Calculated properties

Within TASK, a V_O–NH complex near the a-SiO2/β-Ga2O3(-201) interface (1.0 Å from interface 1 on the β-Ga2O3 side) (remark: one site in one model; shallow levels aren't counted; the passivant doesn't stay bonded at the defect; includes a wider rearrangement of the stack; a more oxidized form may be more stable; a charge that is stable in HSE06 wasn't tried in r2SCAN) is found to have a lowest-formation-energy charge state, E_F at VBM of β-Ga2O3 of 6 e and a most stable charge state q with Fermi level at the conduction-band minimum of β-Ga2O3 of 0.00 e.